Calculated properties

According to HSE06, Cu2SSiTe3Zn (space group Cm) has a formation energy of -0.38 eV/atom.

At the Meep, on r²SCAN level, InPt4SnTh2 (space group P-3m1) shows a contrast of the mask's dense lines of 94.2 % and a mask's difference in best focus between two pitches of 7.1 nm.